DFT results

Task: estimate the SevenNet-0 (machine-learned potential) result for a neutral Se interstitial in Pb3SSe2 (space group C2/c) (36-atom cell, from the pure elements).
Answer: defect formation energy 1.16 eV

Task: estimate the MACE-MPA-0 (machine-learned potential) result for a neutral O interstitial in rock-salt TaC (space group Fm-3m) (32-atom cell, C-rich).
Answer: defect formation energy 2.45 eV